Simulation summary

PBEsol predicts that the (001) surface of face-centered cubic elemental ruthenium (21.0 Å thin film) has a density of states within about 0.2 eV of the Fermi level of 1.272 states/eV per atom.
LDA predicts that the (110) surface of PtNiSi₂ in Pmc2₁ (9.0 Å thin film) has a density of states within about 0.2 eV of the Fermi level of 0.383 states/eV per atom.
r2SCAN+D3(BJ) gives the (100) surface of Li₂Mg in Cmcm (4.9 Å thin film) a density of states within about 0.2 eV of the Fermi level of 0.527 states/eV per atom.
PBEsol gives a (100) film of Au3In (about 7 Å thick, with Cd for the outermost Au) (remark: doubtful) a density of states within about 0.2 eV of the Fermi level of 0.259 states/eV per atom.
PBEsol predicts that the (010) surface of Ag₂CuSn in Pm (20.6 Å thin film) has a density of states within about 0.2 eV of the Fermi level of 0.291 states/eV per atom.
PBE predicts that PtAu₅ in C2/m has a density of states within about 0.2 eV of the Fermi level of 0.343 states/eV per atom.
PBE predicts that the (112̄0) surface of In₂PSb in R3̄m (6.0 Å thin film) has a density of states within about 0.2 eV of the Fermi level of 0.678 states/eV per atom.
PBEsol gives a film, in (010) orientation, of NbV (≈14-Å-thick layer, film plane {110} in the underlying cubic frame, outermost V exchanged for Cr) a density of states within about 0.2 eV of the Fermi level of 1.423 states/eV per atom, a spin polarisation near the Fermi level of 0.22 % and a largest spin moment on one atom of 0.666 μB.
PBEsol gives a film, in (0001) orientation, of Ti₃In (ca. 7 Å thick, outermost indium exchanged for hafnium) a density of states within about 0.2 eV of the Fermi level of 1.721 states/eV per atom, a spin polarisation near the Fermi level of 16.16 % and a largest spin moment on one atom of 0.465 μB.
PBEsol predicts that the (101̄0) surface of ZnNiTe₂ in P3̄m1 (14.6 Å thin film) has a density of states within about 0.2 eV of the Fermi level of 0.585 states/eV per atom.
revPBE+D3(BJ) gives AuAlTe₂ in R3m a density of states within about 0.2 eV of the Fermi level of 0.202 states/eV per atom and a mean Fermi velocity of 3.679 10⁵ m/s.
PBE gives the (110) surface of B2 nickel monoaluminide (16.2 Å thin film) a density of states within about 0.2 eV of the Fermi level of 0.486 states/eV per atom.